First-principles data

Compound  Space group  System  Theory  Ionization energy [eV]  observed
rock-salt scandium nitride (001) surface  -  6.8 Å film  WC  3.5  -
zinc germanium nitride (010) surface  No. 14  12.7 Å film  PBEsol  5.9  -
AlGaAsP (010) surface  No. 8  11.8 Å film  PBE  5.3  -
Ge2N2O  -  (110) film, about 9 Å thick  r2SCAN  7.1  -
HgGeNAs (11-20) surface  No. 156  3.9 Å film  PBE  5.2  -
CdPbS2 (10-10) surface  No. 166  3.5 Å film  PBEsol  4.4  -
Cd2BeSSe2 (010) surface  No. 44  6.1 Å film  HSE06@PBE  5.7  -
GaAlNP  P3m1  (11-20) surface, 5.3 Å film  LAK  5.7  -
1T-hafnium diselenide  -  free-standing 2D crystal, 5 layers  HSE06@PBE  5.9  -
rock-salt cesium chloride (110) surface  No. 225  9.8 Å film  LDA  5.8  CsCl (Pm-3m): ionisation energy 7.71 eV (photoelectric threshold)
Pb4S2SeTe (100) surface  No. 12  21.1 Å film  PW91  5.0  -
Ga2Al2P3As  R3m  (11-20) surface, 3.9 Å film  LDA  5.9  -